DFT results

CHGNet 0.3.0 (machine-learned potential) predicts that a freestanding sheet of ordered Hf0.5Ti0.5Se2 (biaxially strained in plane by +2.25%) has an E_strain of 3.735 meV/atom and an avg. in-plane σ2D (tension > 0) of 0.672 N/m.
PET-OMAD-S (machine-learned potential) predicts that TiTa4NbC6 (Cm) (-3% uniaxial strain along [010]) has an E_strain of 11.69 meV/atom and a stress along the uniaxial loading direction (positive for tension) of -11.78 GPa.
PBE gives InGa3Al2N6 (Cm) (+1% biaxial strain in the (001) plane) an E_strain of 2.306 meV/atom and a direction-averaged in-plane stress σip (positive for tension) of 3.046 GPa.
PBE+D3(BJ) predicts that HfSSe (Pm) (-1% isotropic strain within the (001) plane) has an E_strain of 2.371 meV/atom and a direction-averaged in-plane stress σip (positive for tension) of -1.604 GPa.
PBEsol predicts that AuIn2Sn2Sb (R3m) (+2.4% isotropic strain within the (0001) plane) (remark: doubtful) has an E_strain of 4.600 meV/atom.
PBEsol gives InGaPSb (R3m) (-0.75% biaxial strain in the (0001) plane) an E_strain of 1.318 meV/atom and a direction-averaged in-plane stress σip (positive for tension) of -0.996 GPa.
GFN1-xTB (tight binding) gives wurtzite GaAs (P63mc) (-0.8% uniaxial strain along [1-100]) an E_strain of 0.382 meV/atom and a stress along the uniaxial loading direction (positive for tension) of -0.654 GPa.
PBE gives GeSi4C4Sn (Imm2) (+2% biaxial strain in the (001) plane) (remark: doubtful) an E_strain of 8.944 meV/atom.
rigid-ion Morse (force field) gives ScAlO3 (Cm) (-0.8% uniaxial strain along [100]) an E_strain of 0.320 meV/atom and a stress along the uniaxial loading direction (positive for tension) of -1.210 GPa.
MACE-MPA-0 (machine-learned potential) predicts that Au7Zn (P2/m) (+1.5% [010] uniaxial strain, lateral dimensions fixed) has an E_strain of 1.660 meV/atom and a stress along the uniaxial loading direction (positive for tension) of 1.937 GPa.
LDA gives ordered InTe0.5Se0.25S0.25 (Fmm2) (+1% isotropic strain within the (010) plane) an E_strain of 1.172 meV/atom and a direction-averaged in-plane stress σip (positive for tension) of 0.676 GPa.
PBEsol predicts that a freestanding sheet of ordered Hf0.75Zr0.25Se1.75Te0.25 (biaxially strained in plane by +1.2%) has an E_strain of 2.343 meV/atom and an avg. in-plane σ2D (tension > 0) of 0.850 N/m.